monoclinic HfO2 (space group P21/c), Ca on Hf's site next to a vacancy of O, on the O site with 3 Hf neighbours at a mean 2.08 Å, net spin 1 μB at charge -1 and 0 μB at charge -2, in a metastable form at charge -2 by HISS (remark: such barriers missed their lab check, and real ones can be far lower) → ΔE_b for electron capture, q = -1 (classical, from potential energy curves along the configuration coordinate) 0.00 eV, nonradiative electron capture barrier in the Marcus approximation, charge state -1 before capture 0.00 eV
sapphire (Al2O3), W on the Al site, net magnetization 1 μB (q = -2), 0 μB (q = -3) by hybrid DFT (HSE06) (remark: one charge is never the lowest (negative U); one vibration describes it poorly; a lower state was found; such barriers missed their lab check, and real ones can be far lower) → ΔE_b for electron capture, q = -2 (classical, from potential energy curves along the configuration coordinate) 0.29 eV, nonradiative electron capture barrier in the Marcus approximation, charge state -2 before capture 0.16 eV
β-Ga2O3, vacancy–Ca complex (V_O–Ca_Ga), O site: 3-fold Ga coordination, mean distance 1.91 Å, Ga site: 6-fold O coordination, mean distance 2.00 Å, net moment 0 μB (q = +1) and 1 μB (q = 0) by HISS (remark: one charge is never the lowest (negative U); one vibration describes it poorly; the host also self-traps holes; such barriers missed their lab check, and real ones can be far lower) → hole capture barrier E_b (classical, CCD, initial charge state q = 0) 1.00 eV
low quartz (SiO2), H–P complex (H_i–P_Si), spin magnetic moments of 1 and 0 μB in charge states +1 and 0, respectively, metastable in charge state 0 by DFT (r2SCAN) (remark: it has rearranged away from the named sites; one charge is never the lowest (negative U); one vibration describes it poorly; such barriers missed their lab check, and real ones can be far lower) → ΔE_b for electron capture, q = +1 (classical, from potential energy curves along the configuration coordinate) 2.46 eV, nonradiative electron capture barrier in the Marcus approximation, charge state +1 before capture 1.09 eV, hole capture barrier E_b (classical, CCD, initial charge state q = 0) 0.05 eV, hole capture barrier from Marcus theory (initial charge state 0) 0.00 eV
wurtzite AlN (space group P63mc), Ge on Al's site next to a vacancy of N, net spin 1 μB at charge -1 and 0 μB at charge -2, in a metastable form at charge -1 by hybrid DFT (HSE06) (remark: one charge is never the lowest (negative U); such barriers missed their lab check, and real ones can be far lower) → ΔE_b for electron capture, q = -1 (classical, from potential energy curves along the configuration coordinate) 0.06 eV, nonradiative electron capture barrier in the Marcus approximation, charge state -1 before capture 0.05 eV
α-Ge, O–N complex (O_i–N_Ge), net magnetization 1 μB (q = 0), 0 μB (q = -1) by DFT (r2SCAN) (remark: such barriers missed their lab check, and real ones can be far lower) → ΔE_b for electron capture, q = 0 (classical, from potential energy curves along the configuration coordinate) 0.00 eV
wurtzite GaN (space group P63mc, No. 186), F–Li complex (F_i–Li_Ga), net magnetization 1 μB (q = -2), 0 μB (q = -3) by hybrid DFT (HSE06) (remark: the pair isn't bound at some charges; from an extrapolated curve; such barriers missed their lab check, and real ones can be far lower) → hole capture barrier E_b (classical, CCD, initial charge state q = -3) 0.79 eV